HSE06 + spin-orbit coupling gives electrons as charge carriers in BaCdS2 (space group Pnma) a 900 K Seebeck coefficient when doped to 1e+18 carriers per cubic centimeter of -501 μV/K, a 900 K Seebeck coefficient when doped to 1e+19 carriers per cubic centimeter of -307 μV/K and a 900 K Seebeck coefficient when doped to 1e+20 carriers per cubic centimeter of -139 μV/K.